Calculated properties

Within r2SCAN+SOC, a (100)-oriented LaRh2P2 surface (#129) (d_slab = 10.4 Å) is found to have a surface energy per unit area of 1.06 J m⁻². An isolated sheet of ordered HfS1.5Se0.5 (#164) (layer count 1) was studied in PET-OMat-S+D3(BJ) (machine-learned potential), where its formation enthalpy equals -1.52 eV per atom. a (11-20)-oriented Al2B3P4As surface (#160) (d_slab = 5.2 Å) was studied in MACE-MPA-0 (machine-learned potential), where its surface energy per unit area equals 0.60 J m⁻². Within BEEF-vdW, CaAlSi (#109) is found to have a D(E) averaged from about 0.2 eV below to about 0.2 eV above E_F of 0.346 states/eV per atom. A neutral Ag vacancy defect (v(Ag)) in Ag2Zn5Al (#139) (32-atom supercell, elemental reference states) was studied in r2SCAN+SOC, where its E_form equals 0.25 eV. Within PBEsol, Zr2CrTiMn2 (#63) is found to have a bulk modulus B_0 of 174 GPa. The (10-10) surface of MgVN2 (R-3m) (5.0 Å film) was studied in r2SCAN, where its surface energy per unit area equals 2.25 J m⁻². Within r2SCAN, a (110)-oriented SrLa4Ag5 surface (#123) (d_slab = 10.7 Å) (remark: doubtful: the cells may differ in a second way, such as a distortion that only some of them made, so their differences needn't come from the stated change) is found to have a surface energy per unit area of 0.77 J m⁻². Within PBEsol, a neutral Mn-on-Nb antisite in Nb2Mn3Pt (R-3m) (24-atom cell) is found to have a mean radial shift ⟨Δr⟩ of the defect's first neighbours (negative if inward) of -0.026 Å and a maximum change in position of a host atom of 0.049 Å. A neutral Rb interstitial (Rb(i)) in Cs2RbFeF6 (#225) (30-atom supercell, elemental reference states) was studied in r2SCAN, where its E_form equals 1.31 eV. Mg2HgZnSe2S2 (C2) was studied in r2SCAN, where its VRH shear modulus G equals 20.41 GPa, its modulus of elasticity (Hill average) equals 54.80 GPa, its maximum zone-centre vibrational frequency of the computational cell equals 344.8 cm⁻¹, its Poisson's ratio (Hill) equals 0.343, its aggregate compressional wave velocity V_P equals 4.311 km s⁻¹ and its transverse acoustic velocity v_T in polycrystalline form equals 2.109 km s⁻¹. L12 NbRh3 was studied in HSE06, where its D(E) averaged from about 0.4 eV below to about 0.4 eV above E_F equals 0.393 states/eV per atom.